DFT results

[DFT (LDA)] FeRhNi6 [P4/mmm]: mean density of states in a window of roughly ±0.4 eV centred on EF = 1.436 states/eV per atom, spin polarization near the Fermi level = -36.73 %, highest spin magnetic moment among all atomic sites = 2.739 Bohr magnetons